First-principles data

With optB88-vdW//rev-vdW-DF2, we obtain for the elementary step CH3N(CH2)CH2O* + O* → CH3N(CH2)CHO* + OH* on Cu(111) (remark: not checked against measurements) a reaction energy at infinite separation of the adsorbed species of -0.73 eV. With TASK on r2SCAN geometries, we obtain for C-doped SiGe (F-43m, 7.3×10²⁰ cm⁻³, 3.12% of Ge sites substituted) (neutral dopants arranged periodically in an ordered alloy, fixed undoped r2SCAN cell, without spin-orbit interaction) (remark: not checked against measurements) an electron–dopant scattering potential (rms matrix element × cell volume) for states 0.57 Å⁻¹ apart and 0.04 eV from the band edge of 64 eV Å³.